Simulation summary

formula & space group & method & density of electronic states g(E) within roughly 0.2 eV on either side of the Fermi level [states/eV per atom] \\
\hline
VRuNiSi3 & R3m & PBEsol & 0.567 \\
YCoAlGa & Cmc2$_{1}$, #36 & TM & 0.751 \\